the gas-phase protolysis Pt(CH3)3Cp + HCl → Pt(CH3)3Cl + CpH; PBE0-D3(BJ)//ωB97X-D3(BJ) (remark: the same calculation in ωB97M-V missed its lab check on transition metals' reaction enthalpies); reaction enthalpy at 298 K 40.7 kJ/mol
wurtzite AlN in P63mc, Si on Al's site next to interstitial N, charge -1, spin 1/2, about C1 symmetry; HSE06 (remark: this charge is never the stable one); net spin on all the Al atoms 0.29 electrons; net spin on all the N atoms 0.39 electrons; net spin on all the Si atoms 0.32 electrons
Ni2Al3 in P-3m1, free-standing 1.08 nm diameter [2-1-10] nanowire, 27 atoms per repeat, as Al16Ni11, 300 K, current along the wire; r2SCAN (remark: not checked against measurements); ballistic conductance (Fermi level shifted by -0.2 eV) 6.52 G₀; ballistic conductance (Fermi level shifted by -0.1 eV) 5.84 G₀; ballistic conductance (Fermi level shifted by +0.1 eV) 6.44 G₀; ballistic conductance (Fermi level shifted by +0.2 eV) 5.46 G₀
hexagonal boron nitride, point defect B(N), at the measured lattice, charge -1, spin 1/2, about C3v symmetry; HSE06; net spin on all the B atoms 0.83 electrons; net spin on all the N atoms 0.17 electrons
fluorinated (-111) facet of m-HfO2 (θ_F = 18.3 nm⁻²), N atom (bonded to 2 C and Zr, and to Hf of the surface) of intact adsorbed ZrCp(NMe2)3, coverage 0.76 per nm²; HSE06 ΔSCF on r2SCAN+rVV10 geometries (remark: not checked against measurements; the surface is metastable, as it has a lower form; partly dissociated, with a bond stretched by over 18%; a bond of the surface opens); core-level N 1s binding-energy shift (relative to N bonded to 2 C and Zr in gaseous ZrCp(NMe2)3, a mean over 3 such atoms) 2.77 eV
fcc Rh Σ9 (221)[1-10] symmetrical tilt grain boundary containing Ni, substituting for Rh, 4.62 solute atoms per nm²; r2SCAN (remark: the functionals differ on the solute's moment); magnetic moment of the Ni solute 0.83 μB
an NbOI2-type monolayer of NbOI2, at +4% strain along the metal-oxygen chain axis with the other axis held, in a form with the cell's two metals shifted opposite ways, on the polar form's lattice; r2SCAN+rVV10 (remark: not checked against measurements); energy relative to the polar form 19.09 meV per 8-atom cell
alumina (Al2O3) in #167, (10-11) face, corundum-type structure, 15.7 Å slab, with a stepped cut in a cell of 5.13 × 8.46 Å at 95°, for the O atom 0.17 Å below the outermost atom; r2SCAN; Bader charge -1.61 e; shortest O-Al distance 1.702 Å
adsorbate-free In2O3(111) in the bixbyite structure, surface In atom (bonded to 5 O, and to F of the adsorbate; 0.8 Å below the adsorbate-free surface's top heavy atom; one of 2 alike) beside reacted HF (split into F (on In) and H (on O)), coverage 0.56 per nm²; r2SCAN+rVV10 (remark: other products may be lower); shortest bond length In-O 2.11 Å; longest bond length In-O 2.30 Å; bond length In-F (to the adsorbate) 2.22 Å
SiH3CH3 adsorbed on Si-terminated tetragonal MoSi2(112) precovered with 1.8 C6H6 per nm², 1.65 nm² cell; rev-vdW-DF2 (remark: this method missed its lab check on clean surfaces; the clean surface's cell may differ in width); change in adsorption energy from the clean surface (positive if weaker) -0.11 eV
the reaction Ru(C2H5)Cp(CO)2* + O* → Ru(C2H4)Cp(CO)2* + OH* on Ru(10-11); optB88-vdW//rev-vdW-DF2 (remark: this method puts whole depositions too far uphill; a ligand is bound by another atom than usual; an adsorbate's ring lies on the surface, and has nearly left its metal); reaction energy (each species adsorbed separately) -1.15 eV
amorphous Si2N2O with 1.7 × 10¹⁴ NH2/cm², 3.4 × 10¹⁴ OH/cm² and 3.4 × 10¹⁴ NH/cm², etch step (*N)(*O)2Si(NH2) + HF(g) + H2O(g) → (*N)(*O)SiF(NH2) + *OH + H2O(g) (HF breaking the Si-O back bond, with H2O as the proton's relay), at the Si that starts bonded to O at 1.63, O at 1.64, N at 1.71 and N at 1.72 Å, whose 1.63 Å bond breaks, 1.18 nm² cell; RPBE//r2SCAN+rVV10 (remark: not checked against measurements; one patch of a glass that a learned potential made; one site of one small amorphous model; the surface is metastable, as it has a lower form); co-adsorption energy of both molecules before reaction (negative if bound) -0.81 eV; reaction energy (from the separated reactants to the separated products, at the best site found) -0.09 eV
amorphous In-Ga oxide (In:Ga = 1:2), H atom (neighbours In at 1.71 Å (which has 4 O), In at 2.33 Å (4 O); nearest O at 2.33 and 2.59 Å) at an O vacancy holding one H (charge -1; as H on metal; the missing O was bonded to 2 In and 1 Ga; nearest metals In at 1.6 Å, Ga at 1.8 Å, In at 2.5 Å, Ga at 3.1 Å and Ga at 3.3 Å); r2SCAN (remark: such values missed their lab check, which had only other elements; a learned potential made the glass; metals trap two of the electrons, and in HSE06 such forms are almost never as stable as charge +1); quadrupole coupling C_Q of ²H 0.069 MHz; field-gradient asymmetry η 0.12
BaF2(111) surface, reaction Ba* + F* + HNMe2(g) → Ba(NMe2)* + HF(g) at a top Ba atom (originally bonded to 7 F), 1.48 nm² cell; r2SCAN+rVV10 (remark: not checked against measurements); reaction energy of the ligand's uptake 2.22 eV
the aqueous conversion of [Zr(C6H5O)(OH)(H2O)6]²⁺ (dodecahedral, singlet, ligand bound by 1 phenolic O) to [Zr(C6H5O)(OH)(H2O)4]²⁺ (octahedral, singlet, ligand bound by 1 phenolic O), balanced by liquid water; ligand, in any protonation state: phenolate; r2SCAN-D4/SMD//B3LYP-D4 with no outer waters (remark: not checked against measurements); standard Gibbs energy change at 25 °C 4.7 kJ/mol
amorphous GeS2 network, reaction S-S + H2O → S-OH + H-S of one molecule with one S-S bond, at one 2.05 Å bond picked for a low product, with the attacked S bonded to 2 S, and the leaving S to 1 S and 1 Ge at an angle of 98° to the bond, before the molecule comes; r2SCAN+rVV10 (remark: a learned potential made the glass); Bader charge of the attacked S 0.02 e; Bader charge of the leaving S -0.34 e